Computed values

Compound, Symmetry, System, Theory, Remark, E_surf [J m⁻²]
Cd2P2Ra, No. 164, "(11-20) face, 11.0 Å thick film", BEEF-vdW, doubtful: it includes the strain energy of another functional's geometry, 0.59
AgSc2Zr2, No. 139, "(110) face, 6.7 Å thick film", r2SCAN+D3(BJ), -, 1.56
GaInSb2, No. 31, "(110) face, 8.7 Å thick film", DFT-PBEsol, -, 0.57
MgTe3Zn2, No. 20, "(110) face, 5.9 Å thick film", DFT-r2SCAN, -, 0.35
BeBr4Cu2, No. 121, "(100) face, 11.2 Å thick film", DFT-r2SCAN, -, 0.15
CaSc2Zn9, No. 12, "(100) face, 12.8 Å thick film", DFT-r2SCAN, -, 1.28
AuCuSi2Sr, No. 119, "(100) face, 8.5 Å thick film", DFT-r2SCAN, -, 1.04
Ba2PtSi, Amm2, "(010) surface, 10.1 Å film", DFT-HSE06, doubtful: it includes the strain energy of another functional's geometry, 0.60
MnRh2Al, Fm-3m, "(110) surface, 4.2 Å film", PET-OMat-S (machine-learned potential), -, 1.95
ScPt5Zn4, P4/mmm, "(110) surface, 4.1 Å film", DFT-PBEsol, -, 1.70
Ge2NiPd2Ru, No. 137, "(100) face, 3.7 Å thick film", DFT-HSE06, doubtful: it includes the strain energy of another functional's geometry, 1.49
Mg2Pb2Se3Te, P1, "(010) surface, 10.4 Å film", PET-MAD-S 1.6 (machine-learned potential), doubtful: the cell's symmetry or starting geometry may have kept it from a lower structure, 0.44